DFT results

r2SCAN gives a defect pair of strontium replacing hafnium and the fluorine interstitial in m-hafnium(IV) oxide (charge -3, atom: Sr with 7 O at 2.31 to 2.52 Å and 1 F at 2.48 Å, part of the defect) a ground-state partial charge on strontium from Bader analysis of 1.59 e.
r2SCAN+rVV10 predicts that lone strontium adatom on suspended monolayer 1H-WS₂ with one W vacancy and its entire first S coordination shell of six atoms also vacant (at its adsorption site) has a Bader charge of Sr of 1.52 e, a Hirshfeld-partitioned spin magnetization on Sr of 0.00 Bohr magnetons, a net magnetic moment (spin) of 0.0 Bohr magnetons, a shortest Sr–S interatomic distance of 3.17 Å and a shortest Sr–W interatomic distance of 3.67 Å.
r2SCAN predicts that a defect pair of silicon replacing lanthanum and strontium replacing lanthanum in hexagonal lanthanum sesquioxide (space group P3̄m1) (charge -2, atom: Sr with 7 O at 2.44 to 3.03 Å, part of the defect) has a ground-state partial charge on strontium from Bader analysis of 1.58 e.
rev-vdW-DF2 gives one strontium atom on an unsupported 1H-phase NbS₂ monolayer with one sulfur vacancy on the upper side (at the transition state for crossing the sheet) a Bader charge of Sr of 1.41 e, a Hirshfeld-partitioned spin magnetization on Sr of 0.00 Bohr magnetons, a net magnetic moment (spin) of 0.0 Bohr magnetons, a shortest Sr–S interatomic distance of 2.72 Å, a shortest Sr–Nb interatomic distance of 3.31 Å and a structural deformation energy of the sheet of 5.62 eV.